r2SCAN+rVV10 run on CoCuAg8 (space group No. 65), with the lattice vectors of CoCuPt8 finished: spin polarisation near the Fermi level = -7.82 %, maximum local spin moment = 1.921 μB
PET-OMat-S (machine-learned potential) run on In2AlBN4 (space group No. 82), uniaxial [110] strain of +1% finished: average volume per atom = 11.5 Å³/atom
hybrid DFT (HSE06) run on SnGe3Pb6 (space group No. 119) finished: average volume per atom = 35.1 Å³/atom
DFT (PBEsol) run on Co3Ni (space group No. 221) finished: mean density of states in a window of roughly ±0.4 eV centred on EF = 1.065 states/eV per atom, spin polarisation near the Fermi level = -62.88 %, maximum local spin moment = 1.685 μB
DFT (r2SCAN) run on Rb2Ga2SiGe (space group Amm2) finished: average volume per atom = 29.5 Å³/atom
DFT (r2SCAN) run on TaRuFe4 (space group No. 216) (remark: doubtful) finished: minimum optical phonon frequency ω_min at the Γ point (imaginary modes negative) = 132.4 cm^-1
DFT (PBEsol) run on Ta2Pt2In (space group I4/mmm) finished: average volume per atom = 17.5 Å³/atom
DFT (r2SCAN) run on RbSeO4 (space group No. 2) (remark: doubtful: it relaxed to a cell whose proportions differ from the given one's by over 8%) finished: calculated energy band gap = 4.20 eV
hybrid DFT (HSE06) run on NiCuAl2 (space group No. 156) finished: mean density of states in a window of roughly ±0.2 eV centred on EF = 0.290 states/eV per atom, average vF = 8.159 10⁵ m/s, arithmetic mean of the Voigt and Reuss shear moduli = 43.52 GPa, E_VRH = 115.7 GPa, c11 = 161.2 GPa, c12 = 86.86 GPa
r2SCAN+rVV10 run on MoAu2 (space group C2/c) finished: mean density of states in a window of roughly ±0.2 eV centred on EF = 0.783 states/eV per atom
DFT (PBEsol) run on HfNi5 (space group Cmmm) finished: calculated energy band gap = 0.00 eV
DFT (PBEsol) run on K2SnTeO6 (space group No. 146) finished: average volume per atom = 15.5 Å³/atom
hybrid DFT (HSE06) run on Sr2BaAl (space group No. 99) finished: formation energy = -0.06 eV atom⁻¹
hybrid DFT (HSE06) run on In2Al5As4P3 (space group R3m) finished: average volume per atom = 23.3 Å³/atom
GFN1-xTB (tight binding) run on WPt8 (space group No. 139) finished: minimum optical phonon frequency ω_min at the Γ point (imaginary modes negative) = 41.95 cm^-1
PET-MAD-S 1.6+D3(BJ) (machine-learned potential) run on GaAsS4 (space group No. 82) finished: c44 = 30.15 GPa, Poisson's ratio (Voigt–Reuss–Hill average) = 0.233, aggregate compressional wave velocity VP = 3.902 km/s, transverse sound velocity vt of the polycrystalline aggregate = 2.303 km/s, elastic-constant Debye temperature TD = 265.6 K
r2SCAN+D3(BJ) run on HfZrSe2Te2 (space group No. 8), (100) biaxial strain, ε = -1.5% (remark: without LO-TO splitting) finished: highest-frequency Γ mode without LO–TO splitting = 235 cm^-1
r2SCAN+rVV10 run on Sn3Te4 (space group No. 166) finished: unit-cell parameter a = 4.278 Å, c-axis lattice parameter = 42.30 Å, ρ = 6.440 g/cc, average nearest-neighbor distance = 3.006 Å
PBEsol+SOC run on Eu2Au4ZnGaIn2 (space group No. 21) finished: mean density of states in a window of roughly ±0.2 eV centred on EF = 1.197 states/eV per atom, maximum local spin moment = 6.464 μB, maximum absolute local orbital moment = 0.472 μB
DFT (r2SCAN) run on Cs2SeI4 (space group No. 139), (001) biaxial strain, ε = +1.5% finished: unit-cell parameter a = 8.584 Å, c-axis lattice parameter = 10.22 Å, ρ = 3.760 g/cc, average nearest-neighbor distance = 3.161 Å, d_min(Cs–first shell) = 3.972 Å, maximum distance from Cs to its first-shell neighbors = 3.972 Å
PET-OMAD-S (machine-learned potential) run on chalcopyrite ZnGeSb2 (space group I-42d), -1.5% biaxial strain in the (001) plane (remark: without LO-TO splitting) finished: highest-frequency Γ mode without LO–TO splitting = 224 cm^-1
DFT (r2SCAN) run on Sn2GeSi2 (space group No. 166) finished: mean density of states in a window of roughly ±0.2 eV centred on EF = 0.090 states/eV per atom
hybrid DFT (HSE06) run on AlSc2In (space group No. 47) (remark: without LO-TO splitting) finished: highest-frequency Γ mode without LO–TO splitting = 263 cm^-1
optB88-vdW run on ScPt2Ga (space group No. 123) finished: mean density of states in a window of roughly ±0.2 eV centred on EF = 0.408 states/eV per atom, average vF = 6.036 10⁵ m/s